First-principles data

crystal & space group & system & theory & lowest zone-center optical phonon frequency (negative if imaginary) [1/cm] \\
\hline
ZrTa2Mo & P4/mmm & - & PET-OMat-S (machine-learned potential) & 79.12 \\
ordered Mo0.5W1.5Ta & P4/mmm & - & PET-MAD-S 1.6 (machine-learned potential) & 72.80 \\
tetragonal AgInS2 & - & +3% shear strain between [100] and [001] & CHGNet 0.3.0 (machine-learned potential) & 30.03 \\
NiSiO3 & R-3 & -2.25% uniaxial strain along [0001] & r2SCAN & 216.0 \\
MnGa & P2_13 & - & r2SCAN & 58.37 \\
CaBiS3 & C2/m & - & HSE06 & -50.46 \\
Cu2VS4 & P-42m & +2.4% biaxial strain in the (001) plane, other dimensions held & rVV10 & 76.20 \\
MgAuF4 & P21/c & - & HSE06 & -455.2 \\